Simulation summary

| formula | symmetry | case | functional | remark | surface energy [J/m²] |
|---|---|---|---|---|---|
| BaSiSe$_3$ | C2/m, monoclinic | (001)-oriented surface, thickness t = 10.7 Å | r2SCAN+SOC | doubtful: it includes the strain energy of another functional's geometry | 0.16 |